r2SCAN, with a core hole run on WCu2O4 in P-1, element: W finished: mean W 4f7/2 core-level binding energy from core-hole calculations = 34.22 eV, site-to-site spread in W 4f7/2 binding energy (max − min) = 0.07 eV